3C-SiC, Zn-for-Si substitution, N↑ − N↓ equivalent to 2 μB at q = 0 and 1 μB at q = -1 by DD-r²SCAN → mass-weighted displacement ΔQ between charge states 0 and -1 1.73 amu^½ Å, largest atom displacement on changing charge state, 0/-1 0.17 Å
β-Si₃N₄, C-for-Si substitution, N↑ − N↓ equivalent to 1 μB at q = -3 and 0 μB at q = -4 by r2SCAN meta-GGA (remark: one charge is never the lowest (negative U); it has rearranged away from the named sites; the same atoms are lower as another defect; an unsure charge correction) → mass-weighted displacement ΔQ between charge states -3 and -4 4.77 amu^½ Å, largest atom displacement on changing charge state, -3/-4 0.59 Å
cubic Y₂O₃, Zn-for-Y substitution, Y site type: 6 × O at mean 2.28 Å, spin polarization 2 μB at q = +1 and 1 μB at q = 0 by HISS (remark: the same atoms are lower as another defect) → mass-weighted displacement ΔQ between charge states +1 and 0 2.89 amu^½ Å, largest atom displacement on changing charge state, +1/0 0.18 Å
2H-AlN, Os-for-Al substitution, N↑ − N↓ equivalent to 2 μB at q = -1 and 3 μB at q = -2 by DD-r²SCAN → mass-weighted displacement ΔQ between charge states -1 and -2 8.53 amu^½ Å, largest atom displacement on changing charge state, -1/-2 0.56 Å
low quartz (SiO₂), defect pair of a C-for-O substitution and an O monovacancy, N↑ − N↓ equivalent to 1 μB at q = +1 and 2 μB at q = 0 by r2SCAN meta-GGA (remark: the spin is unsure) → mass-weighted displacement ΔQ between charge states +1 and 0 3.68 amu^½ Å, largest atom displacement on changing charge state, +1/0 0.60 Å
interstitial H near the interface of amorphous HfO2 on monolayer WS2, 0.4 Å into the monolayer WS2 from interface 2, bonded to 1 O at charge +1, bonded to 1 Hf at charge -1 by HSE06+D3(BJ) (remark: one site in one model; one charge is only metastable; this method missed its lab check; includes rebonding) → mass-weighted displacement ΔQ between charge states +1 and -1 10.2 amu^½ Å
alpha-Al₂O₃, Na-for-Al substitution, N↑ − N↓ equivalent to 2 μB at q = 0 and 1 μB at q = -1 by r2SCAN meta-GGA (remark: less sure for a partly filled level) → mass-weighted displacement ΔQ between charge states 0 and -1 1.02 amu^½ Å, largest atom displacement on changing charge state, 0/-1 0.07 Å
cubic diamond (C), W on a lattice site, N↑ − N↓ equivalent to 2 μB at q = 0 and 1 μB at q = -1 by HISS → mass-weighted displacement ΔQ between charge states 0 and -1 0.18 amu^½ Å, largest atom displacement on changing charge state, 0/-1 0.01 Å
HfZrO4 (Pc), W on Hf's site next to interstitial H, net spin 1 μB at charge -2 and 0 μB at charge -3, in a metastable form at charge -2 by DD-r²SCAN → mass-weighted displacement ΔQ between charge states -2 and -3 2.94 amu^½ Å, largest atom displacement on changing charge state, -2/-3 0.33 Å
wurtzite GaN (P6₃mc), defect pair of a Fe-for-Ga substitution and an interstitial F atom, N↑ − N↓ equivalent to 4 μB at q = 0 and 5 μB at q = -1 by r2SCAN meta-GGA (remark: the same atoms are lower as another defect) → mass-weighted displacement ΔQ between charge states 0 and -1 1.24 amu^½ Å, largest atom displacement on changing charge state, 0/-1 0.14 Å
monoclinic HfO₂ (P2₁/c), defect pair of a Hf monovacancy and an O monovacancy, 3-fold Hf-coordinated O site, mean distance 2.08 Å, total magnetic moment 0 μB for q = -2 and 1 μB for q = -3, metastable configuration for q = -2 by HISS → mass-weighted displacement ΔQ between charge states -2 and -3 3.56 amu^½ Å, largest atom displacement on changing charge state, -2/-3 0.18 Å
hexagonal La2O3 (P-3m1), C on O's site, net spin 1 μB at charge +1 and 2 μB at charge 0, in a metastable form at charge 0 by r2SCAN meta-GGA (remark: one charge is never the lowest (negative U)) → mass-weighted displacement ΔQ between charge states +1 and 0 4.34 amu^½ Å, largest atom displacement on changing charge state, +1/0 0.34 Å
c-Si, defect pair of Bi on a lattice site and a Si interstitial, net spin moment: 1 μB for charge +2, 0 μB for charge +1, metastable defect configuration for charge +1 by r2SCAN meta-GGA (remark: one charge is never the lowest (negative U); it has rearranged away from the named sites; the pair isn't bound at some charges) → mass-weighted displacement ΔQ between charge states +2 and +1 2.86 amu^½ Å, largest atom displacement on changing charge state, +2/+1 0.49 Å
substitutional tin (Sn_Ga) near the interface in an amorphous HfO₂-on-InGa₃Zn₂O₈ stack, both layers amorphous, 4-coordinated site (all O) in amorphous InGa₃Zn₂O₈, 0.4 Å away from interface 2 by HSE06 hybrid DFT (remark: one site in one model; one charge is only metastable; the glass itself may hold the carrier; not converged with the cell's size; this method missed its lab check; includes rebonding) → mass-weighted displacement ΔQ between charge states +1 and -1 7.0 amu^½ Å
zinc-blende GaAs, Cl-for-As substitution, N↑ − N↓ equivalent to 0 μB at q = +2 and 1 μB at q = +1 by HSE06 hybrid DFT (remark: one charge is never the lowest (negative U)) → mass-weighted displacement ΔQ between charge states +2 and +1 4.38 amu^½ Å, largest atom displacement on changing charge state, +2/+1 0.54 Å
InGaZnO₄ (P2/m), defect pair of a F-for-O substitution and an interstitial F atom, no cation disorder, O site with first shell of 2 Ga + 2 Zn at mean distance 1.99 Å, net spin moment 1 μB in charge state +1 and 0 μB in charge state 0 by HSE06 hybrid DFT → mass-weighted displacement ΔQ between charge states +1 and 0 3.96 amu^½ Å, largest atom displacement on changing charge state, +1/0 0.40 Å
H interstitial in the interfacial region of HfO₂ on In-terminated (001) InAs, 0.8 Å into the amorphous HfO2 from interface 1, the upper cation-terminated (001) face of InAs against HfO2, bonded to 1 O at charge +1, bonded to 1 Hf + 1 In at charge -1 by HSE06 hybrid DFT (remark: one site in one model; one charge is only metastable; this method missed its lab check; includes rebonding) → mass-weighted displacement ΔQ between charge states +1 and -1 15.7 amu^½ Å
rutile TiO2 (P42/mnm), Y on Ti's site, net spin 1 μB at charge 0 and 0 μB at charge -1 by HISS (remark: depends on the cell's size) → mass-weighted displacement ΔQ between charge states 0 and -1 2.77 amu^½ Å, largest atom displacement on changing charge state, 0/-1 0.19 Å
α-quartz GeO₂, Ge monovacancy, net spin moment: 0 μB for charge 0, 1 μB for charge -1, metastable defect configuration for charge 0 by HISS (remark: it has rearranged away from the named sites; one charge is never the lowest (negative U)) → mass-weighted displacement ΔQ between charge states 0 and -1 19.30 amu^½ Å, largest atom displacement on changing charge state, 0/-1 1.74 Å
beta-Ga₂O₃ (C2/m), defect pair of a S-for-O substitution and a Ga monovacancy, Ga site with 4 O neighbours at a mean 1.84 Å and O site with 3 Ga neighbours at a mean 1.87 Å, magnetic moment 0 μ_B at q = +3 and 1 μ_B at q = +2 by HSE06 hybrid DFT (remark: it has rearranged away from the named sites; the same atoms are lower as another defect; one charge is never the lowest (negative U)) → mass-weighted displacement ΔQ between charge states +3 and +2 6.01 amu^½ Å, largest atom displacement on changing charge state, +3/+2 0.63 Å
cubic In₂O₃, defect pair of an In monovacancy and an O monovacancy, In site type: 6 × O at mean 2.19 Å, spin polarization 1 μB at q = +2 and 0 μB at q = +1 by DD-r²SCAN (remark: one charge is never the lowest (negative U)) → mass-weighted displacement ΔQ between charge states +2 and +1 3.39 amu^½ Å, largest atom displacement on changing charge state, +2/+1 0.13 Å
rock-salt MgO, Re-for-Mg substitution, N↑ − N↓ equivalent to 1 μB at q = 0 and 0 μB at q = -1 by HSE06 hybrid DFT → mass-weighted displacement ΔQ between charge states 0 and -1 1.13 amu^½ Å, largest atom displacement on changing charge state, 0/-1 0.09 Å
monoclinic ZrO₂ (P2₁/c), Tc-for-Zr substitution, net spin moment: 2 μB for charge -3, 1 μB for charge -4, metastable defect configuration for charge -4 by HSE06 hybrid DFT (remark: one charge is never the lowest (negative U); the spin is unsure; one charge would lose its carrier to a band) → mass-weighted displacement ΔQ between charge states -3 and -4 3.86 amu^½ Å, largest atom displacement on changing charge state, -3/-4 0.27 Å